First-principles data

Boltzmann equation in r2SCAN run on 14H-SiC finished: Wigner coherence term as a fraction of the total lattice thermal conductivity at 300 K (r2SCAN, Boltzmann transport) = 0.52 %, average relative linewidth ⟨Γ/ω⟩ at 300 K from the r2SCAN phonon Boltzmann equation = 0.14 %, r2SCAN direction-averaged lattice thermal conductivity κL at 300 K = 339.1 W/mK; vs expt.: SiC (α, P63mc): thermal conductivity = 490 W/(m K) (300 K)
Boltzmann equation in r2SCAN run on GaZnAgS3 in Cm, no. 8 finished: Wigner coherence term as a fraction of the total lattice thermal conductivity at 300 K (r2SCAN, Boltzmann transport) = 2.78 %, max/min LTC anisotropy at 300 K (DFT-r2SCAN + BTE) = 1.44, smallest principal value of the lattice thermal conductivity tensor at 300 K from the Boltzmann transport equation with r²SCAN = 2.58 W/mK, average relative linewidth ⟨Γ/ω⟩ at 300 K from the r2SCAN phonon Boltzmann equation = 2.76 %, direction-averaged lattice contribution to the thermal conductivity at 300 K from Boltzmann transport theory at the r2SCAN level = 3.15 W/mK
Boltzmann equation in r2SCAN run on Ga2Ca3Ge2SiO12 in I4_1/acd, no. 142 finished: Wigner coherence term as a fraction of the total lattice thermal conductivity at 300 K (r2SCAN, Boltzmann transport) = 11.36 %, average relative linewidth ⟨Γ/ω⟩ at 300 K from the r2SCAN phonon Boltzmann equation = 1.29 %
Boltzmann equation in r2SCAN run on Cd5OS4 in I-4m2 finished: Wigner coherence term as a fraction of the total lattice thermal conductivity at 300 K (r2SCAN, Boltzmann transport) = 1.98 %, max/min LTC anisotropy at 300 K (DFT-r2SCAN + BTE) = 1.58, smallest principal value of the lattice thermal conductivity tensor at 300 K from the Boltzmann transport equation with r²SCAN = 4.38 W/mK, average relative linewidth ⟨Γ/ω⟩ at 300 K from the r2SCAN phonon Boltzmann equation = 1.26 %, direction-averaged lattice contribution to the thermal conductivity at 300 K from Boltzmann transport theory at the r2SCAN level = 6.09 W/mK
Boltzmann equation in r2SCAN run on α-Li2O finished: Wigner coherence term as a fraction of the total lattice thermal conductivity at 300 K (r2SCAN, Boltzmann transport) = 2.80 %, max/min LTC anisotropy at 300 K (DFT-r2SCAN + BTE) = 1.00, smallest principal value of the lattice thermal conductivity tensor at 300 K calculated with the r²SCAN functional = 22.4 W/mK, average relative linewidth ⟨Γ/ω⟩ at 300 K from the r2SCAN phonon Boltzmann equation = 2.07 %, direction-averaged lattice contribution to the thermal conductivity at 300 K from Boltzmann transport theory at the r2SCAN level = 22.40 W/mK
Boltzmann equation in r2SCAN run on ZrSr6O8 in Fm-3m, no. 225 finished: Wigner coherence term as a fraction of the total lattice thermal conductivity at 300 K (r2SCAN, Boltzmann transport) = 7.66 %, max/min LTC anisotropy at 300 K (DFT-r2SCAN + BTE) = 1.00, smallest principal value of the lattice thermal conductivity tensor at 300 K from the Boltzmann transport equation with r²SCAN = 4.79 W/mK, average relative linewidth ⟨Γ/ω⟩ at 300 K from the r2SCAN phonon Boltzmann equation = 2.92 %, r2SCAN direction-averaged lattice thermal conductivity κL at 300 K = 4.79 W/mK
Boltzmann equation in r2SCAN run on Al2SiTe in I-42d, no. 122 finished: Wigner coherence term as a fraction of the total lattice thermal conductivity at 300 K (r2SCAN, Boltzmann transport) = 0.67 %, max/min LTC anisotropy at 300 K (DFT-r2SCAN + BTE) = 1.09, smallest principal value of the lattice thermal conductivity tensor at 300 K from the Boltzmann transport equation with r²SCAN = 14.72 W/mK, average relative linewidth ⟨Γ/ω⟩ at 300 K from the r2SCAN phonon Boltzmann equation = 0.67 %, direction-averaged lattice contribution to the thermal conductivity at 300 K from Boltzmann transport theory at the r2SCAN level = 15.63 W/mK
Boltzmann equation in r2SCAN run on InAlN2 in Pna21 finished: Wigner coherence term as a fraction of the total lattice thermal conductivity at 300 K (r2SCAN, Boltzmann transport) = 0.20 %, maximum-to-minimum directional phonon thermal conductivity ratio at 300 K from the r²SCAN functional = 1.08, smallest principal value of the lattice thermal conductivity tensor at 300 K calculated with the r²SCAN functional = 49.74 W/mK, mode-averaged phonon linewidth normalized by frequency at 300 K with the r2SCAN meta-GGA = 0.4 %, direction-averaged lattice contribution to the thermal conductivity at 300 K from Boltzmann transport theory at the r2SCAN level = 52.06 W/mK